NiRu5Ta2Ti2 [P4mm] by PET-OMat-S (machine-learned potential) → bulk modulus B_0 217 GPa
Zr2CO [P4/mmm] by MACE-MPA-0 (machine-learned potential) → formation enthalpy -1.77 eV per atom
AlYSi2O7 [C2] by DFT-PBEsol → calculated smallest direct gap 4.856 eV
GaTe (gallium telluride), ultrathin sheet, -2.4% biaxial strain in its plane by MACE-MPA-0 (machine-learned potential) → lowest zone-center optical phonon frequency (negative if imaginary) 45.31 cm-1